crystal  case  theory  remark  R_O-N [Å]  wavenumber of the highest harmonic normal mode of the defect in a frozen host [cm^-1]  AIM charge q(O) of that atom [e]  AIM charge q(N) of that atom [e]
N on O's site in amorphous In-Ga-Zn oxide (In:Ga:Zn = 2:1:3)  charge +1, as N bonded to an O, with O bonded to Zn at 1.96 Å, Zn at 2.06 Å, In at 2.41 Å, and N bonded to In at 2.16 Å, In at 2.28 Å, In at 2.36 Å  r2SCAN  a learned potential made the glass  1.602  673  -0.93  -0.91